Computed values

r²SCAN gives the c-BN(110)–Ca5Au2 interface an interface energy per unit area of 2.52 J/m².

r²SCAN predicts that the Si(001)–CoSi interface, with segregated Ir has an interface energy per unit area of 1.15 J/m².

r²SCAN predicts that the β-Ga2O3(100)–YZn interface has an interface energy per unit area of -5.11 J/m².

r²SCAN predicts that Pd2Ga on 3C-SiC(001) has an interface energy per unit area of 1.40 J/m².